DFT results

At the r2SCAN meta-GGA level, Ba2CaAlGaP4 [Cm, #8] shows a mixing enthalpy with respect to C2/m Ba2CaAl2P4 and C2/m Ba2CaGa2P4 of 1.033 meV atom⁻¹.